r²SCAN ΔSCF on r²SCAN+rVV10 geometries run on hydroxyl-terminated α-Al2O3(0001) at a bridging OH coverage of 15.3 nm⁻², Al atom (in C2H6AlO; bonded to O and C, and to 2 O of the surface) of the adsorbed product of the step O-AlEt2* + H2O → O-AlEt(OH)* + C2H6 (earlier: AlEt3 monomer binds at O-H and loses Et as C2H6), adsorbed at a surface density of 0.73 × 10¹⁴ per cm² (remark: not checked against measurements; the product may have lower forms) finished: shift in Al 2p3/2 binding energy from that of Al bonded to 3 C in triethylaluminium vapour = -1.38 eV, initial-state part of the Al 2p3/2 shift (relative to Al bonded to 3 C in gaseous AlEt3) = -0.76 eV, final-state (screening) part of the Al 2p3/2 shift (relative to Al bonded to 3 C in gaseous AlEt3) = -0.62 eV